We ran r2SCAN on CsGa$_{4}$Sb$_{2}$Sc$_{2}$Si$_{10}$Zr$_{14}$ (space group No. 65) and found that its specific surface energy of the easiest face in its most favourable termination is 0.26 J m-2 and its electron work function for the energetically most favorable surface orientation and termination is 1.83 eV.

When Er2Rh9B6 (space group P6/mmm) is calculated with r2SCAN, the specific surface energy of the easiest face in its most favourable termination is 1.83 J m-2, the electron work function for the energetically most favorable surface orientation and termination is 5.25 eV and the proportion of rhodium on the lowest-energy crystal face as viewed from above is 61 %.

We ran r2SCAN on Ba$_{6}$O$_{18}$Ta$_{5}$ (space group No. 166) and found that its specific surface energy of the easiest face in its most favourable termination is 0.57 J m-2 and its electron work function for the energetically most favorable surface orientation and termination is 1.69 eV.

We ran r2SCAN on MgPt$_{2}$Sr$_{2}$ (space group No. 71) and found that its specific surface energy of the easiest face in its most favourable termination is 0.60 J m-2 and its electron work function for the energetically most favorable surface orientation and termination is 2.60 eV.

When CsTa2Se4 (space group P-6m2) is calculated with r2SCAN, the specific surface energy of the easiest face in its most favourable termination is 0.18 J m-2 and the electron work function for the energetically most favorable surface orientation and termination is 2.47 eV.

When Ba$_{6}$GeO$_{2}$ (space group No. 12) is calculated with r2SCAN+rVV10, the specific surface energy of the easiest face in its most favourable termination is 0.28 J m-2 and the electron work function for the energetically most favorable surface orientation and termination is 2.75 eV.

We ran r2SCAN on B$_{4}$CoN$_{4}$Ni$_{3}$Sr$_{4}$ (space group No. 111) and found that its specific surface energy of the easiest face in its most favourable termination is 0.48 J m-2.

We ran r2SCAN+rVV10 on B$_{2}$Cu$_{3}$O$_{6}$ (space group No. 2) and found that its specific surface energy of the easiest face in its most favourable termination is 0.33 J m-2.